formula & space group & system & method & calculated band gap [eV] \\
\hline
Au5In2(0 0 1) surface & C2/c & film thickness 15.0 Å & GGA-PBEsol & 0.00 \\
Sr4Au2N & I4/mmm & (100) surface, 10.1 Å film & HSE & 0.00 \\